DFT results

Compound; Case; Method; Mean bond length from Pb to the ligand's phenolic O [Å]; Count of donated hydrogen bonds to outer-sphere water; Hydrogen-bond number N_HB (donor: outer waters, acceptor: solute)
[Pb(C6H4O2)2]²⁻ in aqueous solution; "seesaw, singlet, ligand bound by 4 phenolic O; ligand, in any protonation state: catecholate"; B3LYP-D4/C-PCM with 12 explicit outer waters; 2.406; 0.00; 8